First-principles data

PBEsol gives the band of the bend of OH bonded to Si (mixed with the Si-O stretch of OH bonded to Si; the lower in wavenumber of 2 such; one mode per cell) at the reacting site after the step O-H* + HfCl4 → O-HfCl3* + HCl on (0001)-oriented β-Si3N4 with 6.0 OH and 6.0 NH surface species per nm² (supercell cross-section 1.5 nm²) (remark: such values missed their lab check in r2SCAN+rVV10; the product may have lower forms) a harmonic wavenumber of 821 cm-1.
RPBE at r2SCAN's lattice predicts that Cu on Ga's site next to Si on Ga's site in zinc-blende GaAs (space group F-43m) (charge -1, Cs symmetry, local vibrational mode: the highest of 3) has a harmonic frequency calculated in the 64-atom host supercell with one k-point of 383 cm-1.
r2SCAN+rVV10 gives the band of the bend of OH bonded to Si (mixed with the Si-O stretch of OH bonded to Si; one mode per cell) at the reacting site after the step O-HfBr3* + H2S → O-HfBr2(SH)* + HBr (earlier: HfBr4 binds at O-H and loses Br as HBr) on OH-terminated α-cristobalite SiO2(101) with 4.9 single Si-OH groups per nm² (supercell cross-section 1.6 nm²) (remark: such values missed their lab check in r2SCAN+rVV10; the product may have lower forms) a harmonic wavenumber of 1011 cm-1.
HSE06 at r2SCAN's lattice gives a N–H defect pair (N_{O}–H_{i}) in rutile germanium(IV) oxide (charge 0, Cs symmetry, local vibrational mode: the highest of 3, mainly a stretch of N-H) a harmonic wavenumber of 3449 cm-1.